First-principles data

(0001)-oriented wurtzite Al₀.₆₇Sc₀.₃₃N between shorted (111)-oriented platinum electrodes, 8 cation planes thick, ordered alloy with zigzag chains of the rarer cation, fcc Pt strained to fit the film, abrupt single-domain model, with Si in place of all the outermost cations at its top interface, polarized toward the top interface, at the interface that the polarization points toward by r2SCAN+rVV10 (remark: not checked against measurements; an electrode reconstructed; the film reconstructed here) => areal density of Sc(film)–Pt(electrode) contacts 3.6 per nm², d_min(Sc_film–Pt_electrode) 3.15 Å, interatomic distance averaged over Sc(film)···Pt(electrode) contacts 3.15 Å